DFT results

Calculations on intermetallic CoAl3 (P4/mmm) with DFT-PBEsol yield an elastic stiffness constant C13 of 65.16 GPa, an elastic stiffness constant C33 of 164.2 GPa, an elastic stiffness constant C44 of 11.00 GPa and a VRH Poisson's ratio of 0.357.
With PET-MAD-S 1.6 (machine-learned potential), we obtain for KTaSe3 (Pm-3m) a B0 of 72 GPa.
With DFT-PBEsol, we obtain for Cs2TeI6 (Fm-3m) (at 2 GPa) a lowest zone-centre optic mode frequency (negative when imaginary) of 15.68 1/cm.
With WC, we obtain for β′-AuZn (-0.5% axial strain in the [111] direction) a calculated Eg of 0.00 eV. Experimentally, unstrained AuZn (CsCl type, Pm-3m) has a band gap of 0 eV (a metal, no gap).